{"formula": "CuPt-ordered GaAlAs2", "case": "-0.75% [0001] uniaxial strain", "xc": "GFN1-xTB (tight binding)", "remark": "without LO-TO splitting", "highest phonon wavenumber at q = 0 (without LO–TO splitting) [cm^-1]": 327}
{"formula": "tetragonal Ti6MgAlC2", "sg": "No. 123", "xc": "MACE-MPA-0 (machine-learned potential)", "remark": "without LO-TO splitting", "highest phonon wavenumber at q = 0 (without LO–TO splitting) [cm^-1]": 547}